First-principles data

* Al6BaPt (P4/mmm): r²SCAN density 4.95 g/cm³, energy above competing phases 1 meV/atom, cohesive energy 4.19 eV/atom, states at Fermi level 0.25 per eV per atom
* LiCd3 (P63/mmc): r²SCAN shear modulus 27 GPa, Young's modulus 68 GPa
* BiI3-type Br3V: r2SCAN+rVV10 shear modulus 12 GPa, Young's modulus 29 GPa
* ordered Mg0.5Zn0.5S (P-4m2): QSGW with the vertex band gap by QSGW with the vertex 4.66 eV, least direct gap by QSGW with the vertex 4.66 eV
* Mn3S6W (R3): r²SCAN (remark: the magnetic order is undecided) largest atomic moment 4.11 μB, magnetisation 0.31 T, lead of parallel spins over the best other order -85 meV per magnetic atom
* CuPt-ordered Ga0.5Al0.5As: the study of doping limits (r2SCAN, against HSE06's band edges) n-type doping limit below the conduction-band bottom -0.34 eV, p-type doping limit above the valence-band top -0.51 eV, lower doping limit -0.51 eV
* CdMg2O6W (P-1): HSE06 computed band gap 4.15 eV
* CuMn2O5 (C2/c): r2SCAN+U+rVV10 shear modulus 100 GPa, Young's modulus 258 GPa
* Fe2LiN3Sr2 (C2/c): r²SCAN shear modulus 44 GPa, Young's modulus 111 GPa
* VO2(M1) (P21/c): r2SCAN+U+rVV10 (remark: the magnetic order is undecided) largest atomic moment 0.82 μB, magnetisation 0.40 T, lead of parallel spins over the best other order 0.0 meV per magnetic atom
* PtSe4 (P21/c): rev-vdW-DF2 net magnetic moment 0.00 μB per atom
* CHfNb (Pmn21): r²SCAN density 10.35 g/cm³, energy above competing phases 102 meV/atom, cohesive energy 7.44 eV/atom, states at Fermi level 0.35 per eV per atom
* As7BiS48Sb24 (Cm): HSE06 computed band gap 1.83 eV
* LaScTeO6 (P-31c): HSE06 computed band gap 5.32 eV
* Fe5Si3 (P63/mcm), (11-22) surface: r²SCAN surface energy 1.92 J/m²
* CoF3H (P21/c): HSE06 computed band gap 5.05 eV
* CrReTa2(221) slab (Fm-3m): r²SCAN work function 4.07 eV
* Ca2O7Ta2 (P21/c): r²SCAN shear modulus 30 GPa, Young's modulus 81 GPa
* ordered Ge0.1875Si0.8125(101) slab (P1): r²SCAN (remark: may be polar) surface energy 1.56 J/m²
* CoSi2Ti2 (C2/m): r²SCAN largest atomic moment 0.69 μB, magnetisation 0.00 T, size of the spin polarisation at Fermi level 0.00 %, lead of parallel spins over the best other order -13 meV per magnetic atom
* C4Nb3Sc (Cmmm): r²SCAN bulk modulus 276 GPa
* orthorhombic BeSiN2 (Pna21), interstitial C: r²SCAN volume that one added C atom takes up 11.9 Å³, change of the cell's net moment with one C atom added 0.00 μB
* Ba2O5Y2 (C2/m): r²SCAN volume 17.4 Å³ per atom
* ThHg3 (P63/mmc): r²SCAN density 13.92 g/cm³, energy above competing phases -34 meV/atom, cohesive energy 2.14 eV/atom, states at Fermi level 0.52 per eV per atom [experimental value: ThHg3 (Ni3Sn type, P63/mmc): density = 14.39 g/cm³ (calculated from X-ray lattice parameters)]
* GaLa2Pt3Si4(112) slab (P-4m2): r²SCAN surface energy 1.23 J/m²
* ordered In0.75Al0.25N (Pmn21): r²SCAN net magnetic moment 0.00 μB per atom
* SrPd3P2 (C2/m): r²SCAN density 7.44 g/cm³, energy above competing phases 32 meV/atom, cohesive energy 4.30 eV/atom, states at Fermi level 0.43 per eV per atom
* NiSc3 (Pnma): r²SCAN formation energy -0.26 eV per atom
* Gd2Ru2In (P4/mbm): r²SCAN bulk modulus 94 GPa
* Nb16O80TeV15 (Cm): r²SCAN computed band gap 0.00 eV
* Cl6NaRb2Sb (Fm-3m): r2SCAN+rVV10 formation energy -1.80 eV per atom
* CN (R-3m): HSE06 computed least direct gap 3.05 eV